Calculated properties

| Formula | Symmetry | Case | Functional | Result |
|---|---|---|---|---|
| NaSbSCl2 | Cmcm | gap: HSE06, wavelength: 589, thickness: 500 | an independent-particle absorption spectrum (r2SCAN, shifted to HSE06's gap) | calculated absorption onset relative to the band gap 0.30 eV; refractive index n (λ = 589 nm) 2.00; Δn(589 nm) 0.257 |
| PbCrSe₂ | Cmcm | - | r²SCAN | calculated Eg (direct) 0.98 eV |